First-principles data

When the Si2H6* → 2 SiH3* step on the Ni/Si-terminated NiSi(111) surface at a precoverage of 8.6 CO per nm² (1.16 nm² surface supercell) is calculated with harmonic transition-state theory on rev-vdW-DF2 (remark: this method missed its lab check on clean surfaces' barriers; the surface itself rearranges; the layer rearranges into a higher form than its reference, and a lower one may exist; the saddle has no imaginary mode on a rigid slab; DFT didn't follow the whole path), the log10 of the reverse rate constant in s⁻¹ at 300 °C, per site at unit coverages is -10.6. We ran harmonic transition-state theory on r²SCAN+rVV10//rev-vdW-DF2 on N2O* → N2* + O* on acac-precovered Mo(110) (2.3 acac/nm²) (1.75 nm² cell, acac: acetylacetonate) (remark: the same calculation in rev-vdW-DF2 missed its lab check on clean surfaces' barriers; the layer rearranges into a higher form than its reference, and a lower one may exist; the layer has a lower arrangement that the search missed) and found that its log10 of the reverse rate constant in s⁻¹ at 300 °C, per site at unit coverages is -17.0. We ran harmonic transition-state theory on optB88-vdW//rev-vdW-DF2 on the reaction Pt(CH3)2(CO)2* → Pt(CH3)(CO)2* + CH3* on Pt(111) (remark: the same calculation in rev-vdW-DF2 missed its lab check on barriers; a ligand is bound by another atom than usual) and found that its log10 of the reverse rate constant in s⁻¹ at 300 °C, per site at unit coverages is 3.7. When the reaction Ru(CH2CHCHCH2)(PhEt)* → Ru(CH2CHCHCH)(PhEt)* + H* on Ru(10-15) (PhEt: ethylbenzene) is calculated with harmonic transition-state theory on RPBE//rev-vdW-DF2 (remark: an adsorbate's ring lies on the surface, and has nearly left its metal), the log10 of the reverse rate constant in s⁻¹ at 300 °C, per site at unit coverages is -4.4.